First-principles data

[r2SCAN molecular dynamics] Si(111), with one H on each top Si atom, then modified (H replaced by F: 5.2 per nm²), recoil ejection of SiF from the surface, kick along the outward normal to the group SiF as a whole, which has 3 Si-Si bonds to the surface and whose Si lies 1.62 Å below the highest atom, 1.15 nm² cell at 0 K, one trajectory after a recoil of 7.459 eV: surface-normal KE of SiF at 10.3 fs = 6.38 eV, surface-normal KE of SiF at 20.8 fs = 4.25 eV, surface-normal KE of SiF at 34.3 fs = 2.24 eV, surface-normal KE of SiF at 52.3 fs = 1.44 eV, surface-normal KE of SiF at 76.3 fs = 0.88 eV, surface-normal KE of SiF at 106.3 fs = 0.49 eV